Computed values

1. BaTbIO₆ in No. 149: r2SCAN electron density of states mass 0.60 m_e, effective density of conduction states at 300 K 1.2e+19 per cm³, distance to the next conduction band 3.59 eV, hole mass 4.1 m_e, hole density of states mass 3.2 m_e, effective density of valence states at 300 K 1.4e+20 per cm³
2. Sc₂Zr₅O₁₃ in No. 146: HSE06 calculated least direct gap 5.56 eV, calculated band gap with spin-orbit coupling 5.45 eV
3. MgMnPdPt in I-4m2: r2SCAN net magnetic moment 0.00 μB/atom
4. MnFe₃Pd₁₂ in No. 123: r2SCAN nearest neighbours (Fe–Pd) 2.69 Å, nearest neighbours (Pd–Pd) 2.72 Å, nearest neighbours (Mn–Pd) 2.74 Å
5. Rh₄GaAs in No. 26: r2SCAN interband ε2 (0.5 eV) 82, interband ε2 (0.75 eV) 47, interband ε2 (1 eV) 48, interband ε2 (1.25 eV) 46, interband ε2 (1.5 eV) 35, interband ε2 (2 eV) 25
6. Y₂IrPdIn₄ in No. 38: r2SCAN unscreened plasma energy of free electrons 3.92 eV, least unscreened plasma energy over polarisations 3.54 eV, lowest plasmon 12.66 eV, plasmonic quality −ε1/ε2 at 633 nm 0.05, sunlight absorbed by an opaque piece 44 %, daylight through a 10 nm film 28 %
7. monoclinic Bi₅O₇I: r²SCAN+rVV10 electrons per atom (filled shells, Bi 6s) 1.7, band centre from the valence band top (filled shells, Bi 6s) -8.17 eV, electrons per atom (filled shells, Bi 6p) 1.5, band centre from the valence band top (filled shells, Bi 6p) -3.27 eV, electrons per atom (filled shells, O 2p) 5.0, band centre from the valence band top (filled shells, O 2p) -2.37 eV
8. C₁₃H₁₈N₄O₃S in No. 2: r²SCAN+rVV10 shifted to the HSE06 gap refractive index at long wavelengths 1.81, electronic permittivity 3.27, refractive index at 589 nm 1.89, birefringence at long wavelengths 0.489, birefringence at 589 nm 0.632, Abbe number 10
9. K₂LiSrCl₅ in No. 36: r²SCAN+rVV10 shifted to the HSE06 gap onset of direct absorption at 1 per μm 6.77 eV, calculated onset above band gap 0.23 eV, onset of direct absorption at 10 per μm 7.53 eV, direct absorption at 589 nm 0.00 per μm, efficiency of an ideal solar cell 0.5 μm thick by direct absorption 0.0 %
10. Sr4Pt2Ag in R-3m: r2SCAN unscreened plasma energy of free electrons 3.03 eV, lowest plasmon 9.97 eV, plasmonic quality −ε1/ε2 at 633 nm 0.06, sunlight absorbed by an opaque piece 47 %, daylight through a 10 nm film 38 %, width of hyperbolic range 0.00 eV
11. MnFe3S4 in P-43m: r²SCAN shifted to the HSE06 gap refractive index at long wavelengths 2.61, electronic permittivity 6.79, refractive index at 589 nm 2.90, onset of direct absorption at 1 per μm 2.64 eV, calculated onset above band gap 0.23 eV, onset of direct absorption at 10 per μm 2.76 eV
12. CuAgAuZn₃ in No. 11: r2SCAN calculated band gap with spin-orbit coupling 0.00 eV
13. perovskite praseodymium scandate: r2SCAN mean electron effective mass 1.60 m_e
14. Tl₃LaY₂S₆ in No. 12: r²SCAN+rVV10 formation energy -1.73 eV/atom
15. C₁₂H₈CuN₁₀ in No. 14: r²SCAN+rVV10 magnetisation 0.034 T
16. Co2FeAl in P4/mmm: r2SCAN shear modulus 121 GPa, Young's modulus 302 GPa, Poisson ratio 0.25, density 7.33 g/cm³, hydrostatic bulk modulus 202 GPa, universal anisotropy index 0.70
17. Al₄TiO₈ in No. 12: GW (G0W0@r²SCAN) calculated least direct gap 5.20 eV, quasiparticle weight at valence top 0.76, quasiparticle weight at conduction bottom 0.76
18. K₂Ca₃Cl₈ in No. 12: r²SCAN+rVV10 mean electron effective mass 0.56 m_e
19. Ga₅Al in No. 140: r2SCAN resistivity times mean free path along worst axis 9.85 ×10⁻¹⁶ Ω m²
20. La3Mg3Pt2Cu in P-62m: r2SCAN volume 23.6 Å³/atom
21. K₂CeS₃ in No. 12: r²SCAN+rVV10 mean Bader charge (K) 0.80 e, mean Bader charge (Ce) 1.98 e, mean Bader charge (S) -1.19 e
22. Nd₂B₅ in No. 15: r2SCAN hydrostatic bulk modulus 119 GPa
23. BaAg₂Sb₂ in No. 129: r²SCAN+rVV10 electrons per atom (filled shells, Sb 5p) 4.1, band centre from the Fermi level (filled shells, Sb 5p) -2.63 eV
24. Ti₄Pd₂In₅ in No. 10: r2SCAN volume 19.0 Å³/atom
25. rhombohedral lanthanum oxyfluoride: r2SCAN electrons per atom (filled shells, La 5d) 1.1, band centre from the valence band top (filled shells, La 5d) -2.25 eV, electrons per atom (filled shells, La 4f) 0.2, band centre from the valence band top (filled shells, La 4f) -1.32 eV, electrons per atom (filled shells, O 2p) 4.7, band centre from the valence band top (filled shells, O 2p) -1.06 eV
26. Sr3CaF8 in I4/mmm: r2SCAN field gradient Vzz (Ca) 0.00 ×10²¹ V/m², field gradient Vzz (F) 0.86 ×10²¹ V/m², field gradient's asymmetry (F) 0.20
27. C15 HfW₂ in No. 227: r2SCAN elastic constant (C11) 349 GPa, elastic constant (C12) 173 GPa, elastic constant (C44) 114 GPa
28. AgTiVO5 in C2/c: r2SCAN nearest neighbours (V–O) 1.71 Å, nearest neighbours (Ti–O) 1.88 Å, nearest neighbours (Ag–O) 2.33 Å
29. manganese metavanadate in No. 15: r²SCAN+U shifted to the HSE06 gap calculated onset above band gap 0.07 eV, onset of direct absorption at 10 per μm 2.89 eV, direct absorption at 589 nm 0.00 per μm, efficiency of an ideal solar cell 0.5 μm thick by direct absorption 8.0 %
30. C17H14Cl2O3 in P-1: HSE06 calculated least direct gap 2.74 eV, calculated band gap with spin-orbit coupling 2.73 eV
31. PbCl2-type thorium disulfide: HSE06 calculated least direct gap 1.84 eV, calculated band gap with spin-orbit coupling 1.75 eV, calculated least direct gap with spin-orbit coupling 1.75 eV
32. RbCuRu₂O₈ in No. 148: r2SCAN nearest neighbours (Ru–O) 1.73 Å, nearest neighbours (Cu–O) 2.02 Å, nearest neighbours (Rb–O) 3.01 Å